a Si dangling bond (three O back bonds) near the SiO$_2$/Si(001) interface (model 2) (2.6 Å into the amorphous SiO2 from interface 1, total charge 0, reaction: Si-H + NH3 → Si-NH2 + H2) was studied in hybrid DFT (HSE06) (remark: one path at one site in one model; an end point may not be fully relaxed; not checked against measurements), where its reaction energy (final less initial state) equals -0.13 eV. Within RPBE, regular indium-oxygen bond near the interface of amorphous Al$_2$O$_3$ on amorphous In$_3$GaZn$_2$O$_8$ (1.7 Å into the amorphous In3GaZn2O8 from interface 1, total charge 0, reaction: In-O + H2 → In-H + H-O) (remark: one path at one site in one model; may include a change elsewhere in the stack; the end is hardly a minimum; not checked against measurements) is found to have a reaction energy (final less initial state) of 0.57 eV. a dangling bond on an N atom bonded to two Si and one Al, near Si$_3$N$_4$/polar-Al$_{0.25}$Ga$_{0.75}$N interfaces (1.2 Å into the amorphous Si3N4 from interface 1, the metal face, (0001), of Al0.25Ga0.75N against Si3N4, total charge +1, reaction: N-H + H on an anion → bare N + H2) was studied in HISS (remark: one path at one site in one model; an end point may not be fully relaxed; the end is hardly a minimum; a lower spin state wasn't relaxed; not checked against measurements), where its reaction energy (final less initial state) equals 5.49 eV. Within LC-ωPBE, a Ga dangling bond back-bonded to three N atoms near the interface of SiO$_2$ on the polar faces of Al$_{0.25}$Ga$_{0.75}$N (0.6 Å into the Al0.25Ga0.75N from interface 1, the metal face, (0001), of Al0.25Ga0.75N against SiO2, total charge 0, reaction: Ga• + H2O → Ga-OH + H) (remark: one path at one site in one model; the released atom ends up bonded, not free; an end point may not be fully relaxed; may include a change elsewhere in the stack; the end is hardly a minimum; the reactants have a lower arrangement; the products have a lower arrangement; not checked against measurements) is found to have a reaction energy (final less initial state) of 1.94 eV. Within DFT (r2SCAN), a C dangling bond (backed by three Si, a C adatom over a second-layer C) near the interface of nitrided SiO2 on the polar faces of 4H-SiC (0.5 Å into the amorphous SiO2 from interface 1, the Si face, (0001), of 4H-SiC against nitrided SiO2, total charge +1, reaction: C-H + H on an anion → bare C + H2) (remark: one path at one site in one model; the bonds that change differ from those named; an end point may not be fully relaxed; the path dips below its start; the reactants have a lower arrangement; the same calculation in HSE06 missed its lab check) is found to have a reaction energy (final less initial state) of 0.08 eV. a Ga dangling bond back-bonded to three N atoms near the interface of SiO$_2$ on the polar faces of GaN (0.7 Å into the GaN from interface 1, the Ga face, (0001), of GaN against SiO2, total charge 0, reaction: among the atoms of Ga• + HCl, a step that breaks O-H and forms Ga-Cl) was studied in hybrid DFT (HSE06) (remark: one path at one site in one model; an end point may not be fully relaxed; the end is hardly a minimum; the products have a lower arrangement; not checked against measurements), where its reaction energy (final less initial state) equals 1.00 eV. Within RPBE, a Ge dangling bond bonded to two O atoms and one Ge atom near the interface between GeO$_2$ and Ge(001) in model 2 (1.1 Å into the amorphous GeO2 from interface 1, total charge 0, reaction: Ge• + HF → Ge-F + H) (remark: one path at one site in one model; an end point may not be fully relaxed; the path dips below its start; not checked against measurements) is found to have a reaction energy (final less initial state) of 1.28 eV. a normal As-As bond close to the interface between Al$_2$O$_3$ and the As-terminated In$_{0.5}$Ga$_{0.5}$As(001) surface (1.2 Å into the In0.5Ga0.5As from interface 2, the lower As-terminated (001) face of In0.5Ga0.5As against Al2O3, total charge 0, reaction: As-As + H2 → As-H + H-As) was studied in RPBE (remark: one path at one site in one model; not checked against measurements), where its reaction energy (final less initial state) equals 0.21 eV. a •N≡Ga3 center near the interface of Al2O3 on Al0.25Ga0.75N(0001) (1.0 Å into the Al0.25Ga0.75N from interface 2, the N face, (000-1), of Al0.25Ga0.75N against Al2O3, total charge 0, reaction: N-H + H′2 → N-H′ + HH′) was studied in hybrid DFT (HSE06) (remark: one path at one site in one model; not checked against measurements), where its reaction energy (final less initial state) equals 0.00 eV. an O vacancy near the interface of amorphous HfO2 on amorphous InGa3Zn2O8 (0.1 Å into the amorphous HfO2 from interface 2, total charge +2, reaction: H in the O vacancy + H on a nearby anion → the vacancy + H2) was studied in hybrid DFT (HSE06) (remark: one path at one site in one model; an end point may not be fully relaxed; the end is hardly a minimum; the reactants have a lower arrangement; not checked against measurements), where its reaction energy (final less initial state) equals 0.49 eV. Within DFT (r2SCAN), an O vacancy near the interface of monoclinic HfO$_2$ with its (001) face on amorphous SiO$_2$ (2.2 Å into the amorphous SiO2 from interface 1, total charge +1, reaction: among the atoms of Si-H-Si, a step that breaks Hf-O, Hf-O, Si-O, Si-O and Si-H and forms Si-Si and O-H) (remark: one path at one site in one model; may include a change elsewhere in the stack; the products have a lower arrangement; not checked against measurements) is found to have a reaction energy (final less initial state) of 2.26 eV. a •N≡Ga3 center near the interface of Al2O3 on GaN(0001) (1.1 Å into the GaN from interface 2, the N face, (000-1), of GaN against Al2O3, total charge +1, reaction: among the atoms of N-H + H on an anion, a step that breaks N-H, Al-O, Al-O, Al-O and O-H and forms N-H, Al-O, O-Al, Al-O and O-H) was studied in DFT (r2SCAN) (remark: one path at one site in one model; not checked against measurements), where its reaction energy (final less initial state) equals -0.28 eV. a Si dangling bond (backed by three O) near the interface of SiO2 on Si0.75Ge0.25(001) strained to Si (3.6 Å into the amorphous SiO2 from interface 2, total charge 0, reaction: Si-H + H2O → Si-OH + H2) was studied in HISS (remark: one path at one site in one model; an end point may not be fully relaxed; the path dips below its start; the products have a lower arrangement; not checked against measurements), where its reaction energy (final less initial state) equals -0.42 eV. trivalent Si center back-bonded to two N atoms and one O atom near the Si(001)/Si$_4$O$_5$N$_2$ interface (4.1 Å into the amorphous Si4O5N2 from interface 1, total charge 0, reaction: Si-H + HF → Si-F + H2) was studied in HISS (remark: one path at one site in one model; an end point may not be fully relaxed; the path dips below its end; the products have a lower arrangement; not checked against measurements), where its reaction energy (final less initial state) equals -0.82 eV. an intact Si–O bond close to the interface between amorphous SiO$_2$ and the amorphous InGaZnO$_4$ beneath it (model 2) (2.1 Å into the amorphous SiO2 from interface 1, total charge 0, reaction: Si-O + a free H atom → Si• + H-O) was studied in hybrid DFT (HSE06) (remark: one path at one site in one model; an end point may not be fully relaxed; the path dips below its start; the path dips below its end; not checked against measurements), where its reaction energy (final less initial state) equals 0.32 eV. oxygen vacancy near the a-ZrO$_2$/a-SiO$_2$ interface (1.2 Å into the amorphous ZrO2 from interface 1, total charge +2, reaction: H in the O vacancy + H on a nearby anion → the vacancy + H2) was studied in hybrid DFT (HSE06) (remark: one path at one site in one model; an end point may not be fully relaxed; not checked against measurements), where its reaction energy (final less initial state) equals -0.58 eV. regular aluminum-oxygen bond near the interface of amorphous Al$_2$O$_3$ on amorphous InGaZn$_4$O$_7$ (1.3 Å into the amorphous Al2O3 from interface 2, total charge 0, reaction: among the atoms of Al-O + HF, a step that breaks Ga-O, In-O, Zn-F, Zn-O, O-Al, O-H, Al-O and Al-O and forms In-O, Zn-O, O-Al, O-H, O-Al, Al-O, Al-F and Al-F) was studied in DFT (r2SCAN) (remark: one path at one site in one model; not checked against measurements), where its reaction energy (final less initial state) equals 0.41 eV. Within HISS, a Si dangling bond (backed by three C) near the interface of Al2O3 on 4H-SiC(0001) (0.8 Å into the 4H-SiC from interface 1, the Si face, (0001), of 4H-SiC against Al2O3, total charge 0, reaction: Si• + HF → Si-F + H) (remark: one path at one site in one model; not checked against measurements) is found to have a reaction energy (final less initial state) of 0.26 eV. Within r2SCAN+rVV10, a regular Ga-O bond near the interface of amorphous HfO2 on amorphous InGaZnO4 (1.4 Å into the amorphous InGaZnO4 from interface 1, total charge 0, reaction: among the atoms of Ga-O + H2, a step that breaks Ga-H, Ga-H and O-H and forms Ga-H, Ga-H and O-H) (remark: one path at one site in one model; not checked against measurements) is found to have a reaction energy (final less initial state) of -0.41 eV. Within r2SCAN+rVV10, regular gallium-oxygen bond near the interface of amorphous Al$_2$O$_3$ on amorphous InGaZnO$_4$ (2.3 Å into the amorphous InGaZnO4 from interface 1, total charge 0, reaction: among the atoms of Ga-O + HF, a step that breaks Ga-O and O-H and forms O-H) (remark: one path at one site in one model; not checked against measurements) is found to have a reaction energy (final less initial state) of -0.14 eV. Within DFT (r2SCAN), a regular O atom near the interface of amorphous Al2O3 on amorphous InGa3Zn2O8 (0.8 Å into the amorphous InGa3Zn2O8 from interface 2, total charge +1, reaction: O-H → H on another O, sought towards the channel's middle) (remark: one path at one site in one model; an end point may not be fully relaxed; the path dips below its start; the reactants have a lower arrangement; not checked against measurements) is found to have a reaction energy (final less initial state) of -0.36 eV. a Si dangling bond (backed by two O and one Ge) near the interface of SiO2 on Ge(001) (1.1 Å into the amorphous SiO2 from interface 2, total charge 0, reaction: Si-H → bare Si + H in a nearby bond) was studied in hybrid DFT (HSE06) (remark: one path at one site in one model; this method missed its lab check), where its reaction energy (final less initial state) equals 2.51 eV. the sulfur vacancy (V_S) close to the interface of single-layer MoS$_2$ with h-BN (1.5 Å into the monolayer MoS2 from interface 1, total charge 0, reaction: the S vacancy + H2 → 2 H on its cations) was studied in r2SCAN+rVV10 (remark: one path at one site in one model; may include a change elsewhere in the stack; not checked against measurements), where its reaction energy (final less initial state) equals -0.58 eV. oxygen vacancy near the a-HfO$_2$/a-Al$_2$O$_3$ interface (0.1 Å into the amorphous Al2O3 from interface 1, total charge 0, reaction: the O vacancy + H2 → 2 H on its cations) was studied in RPBE (remark: one path at one site in one model; not checked against measurements), where its reaction energy (final less initial state) equals -0.86 eV. Within HISS, a Si DB backed by three Si atoms near the Si(001)/HfO$_2$ interface (0.6 Å into the Si from interface 1, the upper (001) face of Si against HfO2, total charge 0, reaction: Si• + H2O → Si-OH + H) (remark: one path at one site in one model; the released atom ends up bonded, not free; an end point may not be fully relaxed; not checked against measurements) is found to have a reaction energy (final less initial state) of 0.42 eV. a Ga dangling bond back-bonded to three N atoms near the interface of Si$_3$N$_4$ on the polar faces of GaN (0.6 Å into the GaN from interface 1, the Ga face, (0001), of GaN against Si3N4, total charge 0, reaction: Ga-H → bare Ga + H on a nearby anion) was studied in HISS (remark: one path at one site in one model; not checked against measurements), where its reaction energy (final less initial state) equals 1.50 eV. a Ge dangling bond (backed by three Ge) near the interface of HfO2 on Ge(001) (0.7 Å into the Ge from interface 2, the lower (001) face of Ge against HfO2, total charge 0, reaction: Ge• + H2 → Ge-H + H) was studied in hybrid DFT (HSE06) (remark: one path at one site in one model; the released atom ends up bonded, not free; an end point may not be fully relaxed; may include a change elsewhere in the stack; the path dips below its start; not checked against measurements), where its reaction energy (final less initial state) equals 0.19 eV. Within DFT (r2SCAN), oxygen vacancy near the interface of silicon (001) with Al$_2$O$_3$ (0.2 Å into the amorphous Al2O3 from interface 1, the upper (001) face of Si against Al2O3, total charge 0, reaction: among the atoms of the O vacancy + H2, a step that breaks Si-Si, Al-O, O-Al, O-Al and H-H and forms Si-H, Si-H, Si-H and Al-H) (remark: one path at one site in one model; not checked against measurements) is found to have a reaction energy (final less initial state) of 0.54 eV. Within hybrid DFT (HSE06), a Ga dangling bond (backed by three As) near the interface of HfO2 on GaAs(110) (1.0 Å into the GaAs from interface 2, the lower (110) face of GaAs against HfO2, total charge 0, reaction: Ga• + HF → Ga-F + H) (remark: one path at one site in one model; the released atom ends up bonded, not free; not checked against measurements) is found to have a reaction energy (final less initial state) of -0.83 eV. a threefold-coordinated Si atom bonded to two Ge and one O close to the interface between a HfO$_2$/SiO$_2$ bilayer and Si$_{0.75}$Ge$_{0.25}$(001) epitaxially strained to Si (0.4 Å into the Si0.75Ge0.25 from interface 4, the lower (001) face of Si0.75Ge0.25 against SiO2, total charge 0, reaction: among the atoms of Si-Cl + H2O, a step that breaks Si-Cl and forms Si-O, Hf-Cl and Cl-H) was studied in r2SCAN+rVV10 (remark: one path at one site in one model; the reactants have a lower arrangement; not checked against measurements), where its reaction energy (final less initial state) equals -1.07 eV.